Calculated properties

tetragonal BeTe₂Zn (I4̄2d), temperature: 300
functional: r2SCAN
largest eigenvalue of κ_lat (r2SCAN, phonon BTE, T = 300 K): 16.28 W m⁻¹ K⁻¹
mean κ_lat at 300 K with no phonon–isotope scattering (r2SCAN phonon BTE): 16.86 W m⁻¹ K⁻¹
Γ_4ph/Γ_total of heat-carrying phonons at 300 K (r2SCAN, BTE): 9.4 %
cutoff MFP giving half of the total lattice thermal conductivity at 300 K by the BTE with the r2SCAN meta-GGA: 184.4 nm
κ_L along a at 300 K (BTE, r2SCAN): 16.28 W m⁻¹ K⁻¹
lattice thermal cond. κ_latt ∥ b (T = 300 K, r2SCAN, Boltzmann eq.): 16.28 W m⁻¹ K⁻¹

monoclinic Ag₂CdS₂Se₂Si (C2)
functional: r2SCAN
largest eigenvalue of κ_lat (r2SCAN, phonon BTE, T = 300 K): 0.51 W m⁻¹ K⁻¹

In2Ga4O9 (P-3c1)
functional: r2SCAN
largest eigenvalue of κ_lat (r2SCAN, phonon BTE, T = 300 K): 8.68 W m⁻¹ K⁻¹

cubic ordered Mg₀.₇₅Cd₀.₂₅Se (P4̄3m)
functional: r2SCAN
largest eigenvalue of κ_lat (r2SCAN, phonon BTE, T = 300 K): 9.35 W m⁻¹ K⁻¹

monoclinic NiO₄V (C2/c), temperature: 300
functional: r2SCAN
remark: without scattering by spins
largest eigenvalue of κ_lat (r2SCAN, phonon BTE, T = 300 K): 15.20 W m⁻¹ K⁻¹
mean κ_lat at 300 K with no phonon–isotope scattering (r2SCAN phonon BTE): 11.85 W m⁻¹ K⁻¹
κ_L along a at 300 K (BTE, r2SCAN): 14.17 W m⁻¹ K⁻¹
lattice thermal cond. κ_latt ∥ b (T = 300 K, r2SCAN, Boltzmann eq.): 11.39 W m⁻¹ K⁻¹
c-axis phonon thermal conductivity κ_ph at T = 300 K (Boltzmann transport equation, r²SCAN meta-GGA): 9.48 W m⁻¹ K⁻¹

rhombohedral Ag₂O₁₁Ta₄ (R3̄c)
functional: r2SCAN
largest eigenvalue of κ_lat (r2SCAN, phonon BTE, T = 300 K): 1.99 W m⁻¹ K⁻¹

ZnAlON (Pmc21)
functional: r2SCAN
largest eigenvalue of κ_lat (r2SCAN, phonon BTE, T = 300 K): 28.95 W m⁻¹ K⁻¹
relative increase in r²SCAN κ_lat at T = 300 K on removing phonon-isotope scattering: 3.8 %

tetragonal BeCu₂GeTe₄ (I4̄2m), temperature: 300
functional: r2SCAN
remark: without scattering by electrons
largest eigenvalue of κ_lat (r2SCAN, phonon BTE, T = 300 K): 14.35 W m⁻¹ K⁻¹
mean κ_lat at 300 K with no phonon–isotope scattering (r2SCAN phonon BTE): 14.06 W m⁻¹ K⁻¹
κ_L along a at 300 K (BTE, r2SCAN): 14.35 W m⁻¹ K⁻¹
lattice thermal cond. κ_latt ∥ b (T = 300 K, r2SCAN, Boltzmann eq.): 14.35 W m⁻¹ K⁻¹
c-axis phonon thermal conductivity κ_ph at T = 300 K (Boltzmann transport equation, r²SCAN meta-GGA): 12.11 W m⁻¹ K⁻¹

monoclinic Ge₃PbSe₄ (Pm)
functional: r²SCAN+rVV10
largest eigenvalue of κ_lat (r2SCAN, phonon BTE, T = 300 K): 2.75 W m⁻¹ K⁻¹

MgCdSeS (Pna21), temperature: 300
functional: r2SCAN
largest eigenvalue of κ_lat (r2SCAN, phonon BTE, T = 300 K): 5.62 W m⁻¹ K⁻¹
mean κ_lat at 300 K with no phonon–isotope scattering (r2SCAN phonon BTE): 5.37 W m⁻¹ K⁻¹
Γ_4ph/Γ_total of heat-carrying phonons at 300 K (r2SCAN, BTE): 14.5 %
cutoff MFP giving half of the total lattice thermal conductivity at 300 K by the BTE with the r2SCAN meta-GGA: 128.8 nm
κ_L along a at 300 K (BTE, r2SCAN): 5.07 W m⁻¹ K⁻¹
lattice thermal cond. κ_latt ∥ b (T = 300 K, r2SCAN, Boltzmann eq.): 5.04 W m⁻¹ K⁻¹

Sr2ScNbO6 (P21/c), temperature: 300
functional: r2SCAN
largest eigenvalue of κ_lat (r2SCAN, phonon BTE, T = 300 K): 3.31 W m⁻¹ K⁻¹
mean κ_lat at 300 K with no phonon–isotope scattering (r2SCAN phonon BTE): 3.19 W m⁻¹ K⁻¹
Γ_4ph/Γ_total of heat-carrying phonons at 300 K (r2SCAN, BTE): 12.0 %
cutoff MFP giving half of the total lattice thermal conductivity at 300 K by the BTE with the r2SCAN meta-GGA: 13.7 nm
κ_L along a at 300 K (BTE, r2SCAN): 3.06 W m⁻¹ K⁻¹
lattice thermal cond. κ_latt ∥ b (T = 300 K, r2SCAN, Boltzmann eq.): 3.31 W m⁻¹ K⁻¹

Zn2TeO5 (C2/c)
functional: r2SCAN
largest eigenvalue of κ_lat (r2SCAN, phonon BTE, T = 300 K): 4.12 W m⁻¹ K⁻¹
relative increase in r²SCAN κ_lat at T = 300 K on removing phonon-isotope scattering: 0.6 %